First-principles data

Crystal, Symmetry, Case, Functional, Remark, Result, experiment
rutile-type CoF2, -, "(001) face, slab thickness = 6.4 Å", PBE+U, doubtful: it includes the strain energy of another functional's geometry, surface formation energy 0.94 J m⁻², -
YCoC2, No. 38, "(010) face, slab thickness = 11.3 Å", DFT-r2SCAN, -, N(E) within ~0.2 eV of EF 0.332 states/eV per atom, -
Fe2CoNi, P4/mmm, -, DFT-PBE, -, elastic stiffness c44 104.4 GPa; maximum site-projected spin moment 2.760 μB, -
L12 Fe3Ni, -, "(111) face, slab thickness = 8.3 Å", DFT-PBE, -, N(E) within ~0.2 eV of EF 1.208 states/eV per atom; spin polarization around the Fermi energy -68.79 %; maximum site-projected spin moment 2.740 μB, -
GaAl4P5, No. 119, "(100) face, slab thickness = 3.9 Å", BLYP+D3, -, valence band maximum below the vacuum level 5.56 eV, -
AlInB3N5, No. 8, -, DFT-PBEsol, -, average distance between Al and its 4 nearest neighbours 1.874 angstrom; average distance between In and its 4 nearest neighbours 2.075 angstrom, -
InGa2P2As, -, "thin (100)-oriented layer, ca. 8 Å thick, in the ordered crystal's own setting", DFT-PBE, -, unit cell dimension a 5.739 angstrom; lattice parameter b 12.18 angstrom; average nearest-neighbor distance 2.416 angstrom; thickness excluding van der Waals radii 6.804 angstrom, -
NbMoCN, No. 156, -, SevenNet-0 (machine-learned potential), -, G_Hill 93.99 GPa; Hill-averaged Young's modulus 257.2 GPa; elastic stiffness c11 398.1 GPa; elastic stiffness c12 232.5 GPa; elastic stiffness c13 292.1 GPa; elastic stiffness c33 613.7 GPa, -
Al4PSbAs2, I-4, -, MACE-MPA-0 (machine-learned potential), -, G_Hill 35.24 GPa; Hill-averaged Young's modulus 91.74 GPa; ω_max(Γ) of the simulation cell 369.9 cm⁻¹; formation energy referenced to the I-42m phases of Al4PAs3 and Al4PSb3 16.92 meV atom⁻¹; Poisson's ratio from the Hill-averaged bulk and shear moduli 0.301; estimated Vickers hardness (empirical correlation) 5.322 GPa, -
Mn6InGaC2, No. 225, "neutral gallium vacancy, 40-atom supercell, referenced to the pure elements", DFT-PBEsol, -, formation energy 3.14 eV, -
Ca2NH, P-3m1, -, DFT-PBE, -, formation enthalpy -0.73 eV/atom, -
SnSiO4, No. 65, "neutral oxygen vacancy (4-fold site), +1.5% biaxial strain in the (010) plane ({110} in the parent tetragonal cell), 24-atom supercell, referenced to the pure elements", DFT (LDA), doubtful: it includes the strain energy of another functional's geometry, formation energy 3.99 eV, -
CrPS4, -, isolated sheet, DFT-r2SCAN, -, unit cell dimension a 7.310 angstrom; lattice parameter b 10.86 angstrom; average nearest-neighbor distance 2.099 angstrom; thickness excluding van der Waals radii 3.709 angstrom; average distance between P and its 4 nearest neighbours 2.047 angstrom, -
WSSe, P-3m1, "sheet, 3 layers", HSE06@PBE, doubtful, EA 3.98 eV, -
Hf5CN4, I4/m, "(110) surface, 15.3 Å film", DFT-r2SCAN, -, calculated energy band gap 0.00 eV, -
InAl5, No. 10, -, DFT-PBE, -, unit cell dimension a 5.164 angstrom; lattice parameter b 2.966 angstrom; c-axis length 7.202 angstrom; calculated density 3.763 g/cc; average nearest-neighbor distance 2.850 angstrom; average distance between In and its 12 nearest neighbours 3.012 angstrom, -
TiWTe8, No. 89, "(100) face, slab thickness = 12.9 Å", DFT-PBEsol, -, E_vac − EF 4.77 eV, -
TlYS2, No. 166, "(11-20) face, slab thickness = 7.9 Å", DFT (LDA), -, valence band maximum below the vacuum level 5.05 eV, -
Hf2Pt2SeS7, -, sheet, DFT-PBEsol, -, ΔE_mix vs. isostructural 2D HfPtSe4 and 2D HfPtS4 -17.00 meV atom⁻¹, -
GeCSi10, No. 8, -, PET-OMat-S (machine-learned potential), -, formation enthalpy 0.13 eV/atom, -
rutile HfO2, -, "(001) face, slab thickness = 6.4 Å", HSE06@PBE, -, EA 1.90 eV, HfO2 (phase not stated): electron affinity 2.7 eV
Ti2Pt2GeSi, No. 31, "gallium dopant on a silicon site, substituted fraction x = 1/4", DFT-PBEsol, -, N(E) within ~0.4 eV of EF 0.520 states/eV per atom, -
HfCoNiSi2, C2/m, -, DFT-r2SCAN, -, unit cell dimension a 10.32 angstrom; lattice parameter b 3.702 angstrom; c-axis length 7.387 angstrom; calculated density 8.884 g/cc; average nearest-neighbor distance 2.353 angstrom; conventional unit cell angle β 111.0 degrees, -
MnZnO2, No. 187, "(11-20) face, slab thickness = 3.6 Å", WC, not the ground state, E_vac − EF 3.19 eV, -